monoclinic InTeI [P21/c], sheet, 1 layer; PBE+D3(BJ); E_vac − E_VBM 6.02 eV
rhombohedral Sb2SeTe2 [R3m], sheet, 2 layers; LAK (remark: doubtful); E_vac − E_VBM 4.27 eV
tetragonal MgCdO2 (110) [P4/mmm], 11.5 Å film; HSE06@PBE; E_vac − E_VBM 5.36 eV
monoclinic Sc2TiSiO7 (010) [Cm], 8.7 Å film; DFT (r2SCAN); E_vac − E_VBM 6.60 eV
trigonal LaYO3 (11-20) [P-3m1], 7.5 Å film; r²SCAN+D3(BJ)-ATM; E_vac − E_VBM 4.24 eV
beta-GaAlO3 (100) [C2/m], 17.7 Å film; PBE0@PBE; E_vac − E_VBM 8.59 eV
orthorhombic Cd2Hg3SeTe4 (100) [Imm2], 9.1 Å film; PBE+D3(BJ); E_vac − E_VBM 5.09 eV
orthorhombic MgGeN2 (010), 16.6 Å film; PBE+D3; E_vac − E_VBM 5.47 eV
thortveitite-type Cd2As2O7 (110), 11.1 Å film; PBE+D3; E_vac − E_VBM 7.23 eV
rhombohedral CsICl2 (11-20) [R-3m], 6.0 Å film; PBE+D3(BJ); E_vac − E_VBM 6.01 eV
3R-MoSe2, sheet, 5 layers; WC (remark: doubtful); E_vac − E_VBM 4.70 eV
M'-type YTaO4 (010), 10.8 Å film; HSE06@PBE; E_vac − E_VBM 8.85 eV